Compound, Case, Functional, ΔE_pot at 14.8 fs [eV], ΔE_pot at 28.3 fs [eV], ΔE_pot at 43.3 fs [eV], ΔE_pot at 61.3 fs [eV], ΔE_pot at 79.3 fs [eV], ΔE_pot at 98.8 fs [eV]
"aminated monoclinic HfO2(001), with 3.8 bridging NH2 and 3.8 bridging OH per nm², then modified (NH2 replaced by Br: 2.8 per nm²)", "recoil ejection of Br from the surface, kick along the outward normal to the Br atom, which has 2 Br-Hf bonds to the surface and lies 0.15 Å below the highest atom, 1.06 nm² cell at 0 K, one trajectory after a recoil of 5.984 eV", r2SCAN molecular dynamics, 0.56, 1.25, 1.82, 2.34, 2.82, 3.29